| Compound | Functional | Remark | Adatom hop rate per path along the easy diffusion direction at 25 °C [s⁻¹] | Adatom hop rate per path along the easy diffusion direction at 100 °C [s⁻¹] | Adatom hop rate per path along the easy diffusion direction at 250 °C [s⁻¹] | Adatom hop rate per path along the easy diffusion direction at 400 °C [s⁻¹] |
|---|---|---|---|---|---|---|
| a single Ru adatom on Cu(100) with Ga in a quarter of its top layer | transition-state theory on r2SCAN+rVV10 | not checked against measurements; the added element's arrangement is assumed | 0.0053 | 5.0 | 13000 | 970000 |